Calculated properties

monoclinic Cu₂HgGeS₂Te₂ (space group C2); vdW-DF2; lowest ω_opt(Γ) (< 0 if imaginary) 33.50 cm-1
orthorhombic TiSi₃C₄ (space group Amm2); GFN1-xTB (tight binding); lowest ω_opt(Γ) (< 0 if imaginary) 161.8 cm-1